{"compound": "amorphous In-Ga-Zn oxide (In:Ga:Zn = 1:4:1)", "system": "Ga atom (bonded to 5 O; to 4 O without the defect; 3.77 Å from the defect) at interstitial H (charge -1; as H on metal; nearest metals Ga at 1.6 Å, Ga at 1.8 Å, Zn at 2.8 Å, Ga at 3.1 Å and In at 3.2 Å)", "method": "DFT-r2SCAN", "remark": "not checked against measurements; a learned potential made the glass; usually not the lowest form at this charge; without the cell's charged background, about 0.2 eV higher per unit of positive charge; with the core hole its sign may differ", "initial-state Ga 1s binding energy relative to the average for gallium in the defect-free film [eV]": -0.01, "initial-state Ga 1s core-level binding energy shift relative to the same atom in the defect-free structure [eV]": -0.45}
{"compound": "amorphous Ga-Zn-O with Ga:Zn = 5:1", "system": "Ga atom (with a share of the trapped electrons; neighbours O at 1.89, 1.90 and 1.94 Å; nearest metal Ga at 2.49 Å; 1.51 Å from the defect) at an O vacancy (charge 0; the missing O was bonded to 3 Ga; nearest metals Ga at 1.5 Å, Ga at 1.5 Å, Ga at 2.4 Å, Ga at 2.9 Å and Ga at 3.3 Å)", "method": "DFT-r2SCAN", "remark": "not checked against measurements; a learned potential made the glass; with the core hole its sign may differ", "initial-state Ga 1s binding energy relative to the average for gallium in the defect-free film [eV]": -0.34, "initial-state Ga 1s core-level binding energy shift relative to the same atom in the defect-free structure [eV]": -0.18}
{"compound": "amorphous In-Ga oxide (In:Ga = 1:5)", "system": "Ga atom (bonded to 5 O; to 6 O without the defect; 2.17 Å from the defect) at an O vacancy (charge +2; the missing O was bonded to 3 Ga; nearest metals Ga at 1.7 Å, Ga at 2.1 Å, Ga at 2.2 Å, Ga at 2.5 Å and Ga at 3.3 Å)", "method": "DFT-r2SCAN", "remark": "not checked against measurements; a learned potential made the glass; without the cell's charged background, about 0.2 eV higher per unit of positive charge; with the core hole its sign may differ", "initial-state Ga 1s binding energy relative to the average for gallium in the defect-free film [eV]": -0.44, "initial-state Ga 1s core-level binding energy shift relative to the same atom in the defect-free structure [eV]": -0.04}
{"compound": "amorphous Ga2O3", "system": "Ga atom (with a share of the trapped electrons; neighbours O at 1.91, 1.95 and 1.97 Å; nearest metal Ga at 2.50 Å; 1.67 Å from the defect) at an O vacancy holding one H (charge -1; as H on metal; the missing O was bonded to 3 Ga; nearest metals Ga at 1.7 Å, Ga at 1.9 Å, Ga at 2.1 Å, Ga at 3.1 Å and Ga at 3.3 Å)", "method": "DFT-r2SCAN", "remark": "not checked against measurements; a learned potential made the glass; metals trap two of the electrons; includes a lasting rearrangement of the glass; without the cell's charged background, about 0.2 eV higher per unit of positive charge; with the core hole its sign may differ", "initial-state Ga 1s binding energy relative to the average for gallium in the defect-free film [eV]": 0.32, "initial-state Ga 1s core-level binding energy shift relative to the same atom in the defect-free structure [eV]": 0.43}
{"compound": "In-Ga-Zn oxide (amorphous, 1:3:2 metal atomic ratio)", "system": "Ga atom (bonded to 4 O; 3.12 Å from the defect) at interstitial H (charge -1; as a hydroxyl; nearest metals Zn at 2.6 Å, Zn at 2.7 Å, Ga at 2.7 Å, In at 2.8 Å and Ga at 2.9 Å)", "method": "DFT-r2SCAN", "remark": "not checked against measurements; a learned potential made the glass; metals trap two of the electrons, and in HSE06 such forms are almost never as stable as charge +1; without the cell's charged background, about 0.2 eV higher per unit of positive charge; with the core hole its sign may differ", "initial-state Ga 1s binding energy relative to the average for gallium in the defect-free film [eV]": 0.09, "initial-state Ga 1s core-level binding energy shift relative to the same atom in the defect-free structure [eV]": 0.12}